Calculated properties

[r2SCAN on r2SCAN+rVV10 geometries] hydroxylated anatase TiO2(001) at a terminal OH coverage of 4.7 nm⁻², O atom (bonded to Mo) of intact adsorbed MoO2Cl2, coverage 0.78 × 10¹⁴ cm⁻² (remark: the real surface's full reconstruction is left out): Bader charge on O in the ground state = -0.77 e, Bader charge on O in the core-hole state, including the charge of the hole = -0.51 e, adsorbate Bader electron gain in the core-hole state (overstates charge transfer) = 0.31
[r2SCAN with HSE06 band edges] GaAl3P4 in P-43m, cubic, Re at the Ga position, ordered phase of the alloy (remark: spin-orbit coupling matters here, and is left out; less sure for a partly filled d or f shell): E(2+/+) - E_VBM = 0.39 eV, E_CBM - E(2+/+) = 1.91 eV, E(+/0) - E_VBM = 0.94 eV, E_CBM - E(+/0) = 1.37 eV, E(0/−) - E_VBM = 2.16 eV, E_CBM - E(0/−) = 0.14 eV
[PBEsol on r2SCAN+rVV10 geometries] (10-10)-cut slab of B4 (wurtzite, P63mc) ZnO with 6 cationic layers and vacuum on both sides, 1 Mg_Zn in a bare 2×1 cell of 34 Å², dopants in the first subsurface cation layer (remark: the same calculation in r2SCAN+rVV10 missed its lab check): Mg dopant segregation energy from the center of the film (negative favors segregation) = 0.009 eV per Mg
[r²SCAN] Hf at the Σ5 (210)[001] symmetric tilt grain boundary in fcc Rh, substituting on the most open Rh site, one solute atom per 0.81 nm² (remark: this method missed its lab check): E_seg relative to a substitutional site in bulk Rh (negative if bound) = -0.45 eV